First-principles data

Sb2SSeTe, sheet by LDA => theoretical Eg 0.88 eV
ordered Mo0.5W0.5SeTe (space group P3m1), 2 + 2 superlattice by HSE06@PBE => theoretical Eg 1.09 eV
Bi2Te3, sheet, two layers, turned 180°, Te over Te by LDA => theoretical Eg 0.71 eV
WCs2Br3Cl3 (space group R-3m), 2 + 2 superlattice by r2SCAN => theoretical Eg 0.00 eV
Bi2MnTe4, sheet, two layers, parallel, Te over Bi by PBE+D3(BJ) => theoretical Eg 0.45 eV
PbSnSi2CGe3 (space group Pmm2), 1 + 1 superlattice by r2SCAN => theoretical Eg 0.00 eV
WSTe (space group P63mc) by PBEsol => theoretical Eg 0.46 eV
ordered YAlSi0.5Ge0.5 (space group Amm2), 1 + 1 superlattice by rSCAN => theoretical Eg 0.00 eV